Simulation summary

[optB88-vdW//rev-vdW-DF2] CH3F adsorbed on the Si/Ti termination of Ti5Si3(0001) (remark: the same calculation in rev-vdW-DF2 missed its lab check on binding energies; the program warned about an electronic state): Gibbs adsorption energy within the harmonic approximation at 200 °C and 10 Pa = 0.47 eV, Gibbs adsorption energy within the harmonic approximation at 300 °C and 10 Pa = 0.69 eV, Gibbs adsorption energy within the harmonic approximation at 400 °C and 10 Pa = 0.89 eV
[HSE06] HfZrO4 (Pc), Mg on Hf's site next to Sr on Hf's site, polar orthorhombic phase, Hf and Zr in alternate (001) planes, charge -1, spin 1/2, about C1 symmetry, nucleus: Mg with 7 O at 1.92 to 2.31 Å, part of the defect, 2.13 Å from the atom with the most spin (remark: this charge is never the stable one; the isotropic part lacks core polarization): ²⁵Mg isotropic hyperfine coupling constant = 2.22 MHz, ²⁵Mg axial hyperfine parameter b (A∥ = a + 2b) = -0.25 MHz